Computed values

PET-OMat-S (machine-learned potential) gives a neutral C-on-Si antisite (site 7 of 7) in CSi7 (P1) (under -0.75% of biaxial strain in the (001) plane (on the ordered crystal's own axes), 32-atom cell, C-rich) an E<sub>form</sub> of 1.40 eV.